thermal ALD of Ru on Ru(10-11) using Ru(acac)3 and H$_2$O, doses: 10 Pa for 2 s then 100 Pa for 10 s, with 5 s purges, acac: acetylacetonate
functional: a mean-field microkinetic model on RPBE//rev-vdW-DF2 (worse than guessing on published processes)
remark: this model missed its lab check; the precursor already loosens a ligand as it lands; the model has no sink for the precursor's carbon, so any that stays limits growth; no growth of Ru; that may be false, as this functional puts deposition too far uphill
net Ru deposition per ALD cycle at 100 °C: 0.00 atoms/nm²
net Ru deposition per ALD cycle at 200 °C: 0.00 atoms/nm²
net Ru deposition per ALD cycle at 300 °C: 0.0056 atoms/nm²
net Ru deposition per ALD cycle at 400 °C: 0.097 atoms/nm²